Relaxed structures from a DFT study of an adatom of F on free-standing monolayer WSe2 (2H) under 4% biaxial tension

They can include metastable forms and reference structures, such as a clean host or a free molecule. Learned potentials proposed many of the starting structures, and made any amorphous part.

A slab (FSe72W36, charge -1), relaxed in rev-vdW-DF2:
109
Lattice="20.6193 0 0 -10.3097 17.8569 0 0 0 19" pbc="T T F"
Se 3.43 1.989 7.047
Se 17.189 1.989 7.046
Se 8.583 10.915 7.044
Se 12.036 10.915 7.043
Se 10.31 13.897 7.036
Se -8.599 16.861 7.039
Se -5.154 16.857 7.046
Se 5.154 16.857 7.046
Se 8.599 16.861 7.038
Se 0 1.982 7.052
Se 6.87 1.983 7.054
Se 10.309 1.982 7.057
Se 13.749 1.983 7.054
Se -1.715 4.962 7.058
Se 1.715 4.962 7.058
Se 5.151 4.962 7.057
Se 8.589 4.961 7.057
Se 12.03 4.961 7.057
Se 15.468 4.962 7.056
Se -3.433 7.937 7.06
Se 0 7.938 7.062
Se 3.434 7.938 7.06
Se 6.869 7.938 7.055
Se 10.31 7.939 7.052
Se 13.75 7.937 7.055
Se -5.151 10.914 7.056
Se -1.716 10.912 7.061
Se 1.717 10.912 7.062
Se 5.151 10.914 7.057
Se -6.875 13.89 7.05
Se -3.436 13.886 7.057
Se 0 13.886 7.06
Se 3.436 13.886 7.057
Se 6.875 13.89 7.051
Se -1.718 16.861 7.056
Se 1.718 16.861 7.056
W -1.715 2.975 8.688
W 1.715 2.975 8.688
W 5.149 2.975 8.686
W 8.589 2.975 8.69
W 12.03 2.975 8.689
W 15.47 2.975 8.685
W -3.434 5.953 8.693
W 0 5.954 8.695
W 3.434 5.953 8.693
W 6.87 5.954 8.691
W 10.31 5.955 8.689
W 13.749 5.954 8.69
W -5.153 8.93 8.692
W -1.717 8.929 8.697
W 1.717 8.929 8.697
W 5.153 8.931 8.692
W 8.59 8.934 8.683
W 12.03 8.933 8.683
W -6.872 11.908 8.685
W -3.435 11.904 8.693
W 0 11.904 8.697
W 3.436 11.904 8.694
W 6.873 11.908 8.686
W 10.31 11.916 8.663
W -5.158 14.878 8.686
W -1.719 14.878 8.693
W 1.719 14.878 8.693
W 5.158 14.879 8.687
W 8.603 14.886 8.684
W 12.017 14.886 8.684
W 10.309 17.844 8.686
W -6.884 17.851 8.667
W -3.441 17.853 8.685
W 0 17.854 8.691
W 3.44 17.853 8.685
W 6.884 17.851 8.667
Se 0 1.97 10.322
Se 3.428 1.968 10.316
Se 6.867 1.98 10.32
Se 10.31 1.983 10.324
Se 13.753 1.98 10.32
Se 17.191 1.968 10.316
Se -1.717 4.955 10.327
Se 1.717 4.955 10.327
Se 5.152 4.956 10.325
Se 8.591 4.961 10.323
Se 12.029 4.961 10.323
Se 15.467 4.956 10.324
Se -3.438 7.936 10.328
Se 0 7.936 10.332
Se 3.438 7.936 10.329
Se 6.876 7.942 10.324
Se 10.31 7.944 10.318
Se 13.744 7.941 10.323
Se -5.159 10.916 10.325
Se -1.719 10.913 10.331
Se 1.719 10.913 10.331
Se 5.159 10.917 10.326
Se 8.602 10.928 10.313
Se 12.018 10.928 10.313
Se -6.885 13.894 10.32
Se -3.442 13.89 10.326
Se 0 13.89 10.329
Se 3.442 13.89 10.326
Se 6.885 13.895 10.321
Se 10.31 13.912 10.334
Se -8.613 16.851 10.335
Se -5.173 16.865 10.315
Se -1.724 16.865 10.325
Se 1.724 16.865 10.325
Se 5.173 16.865 10.315
Se 8.613 16.851 10.335
F 10.305 15.86 11.964
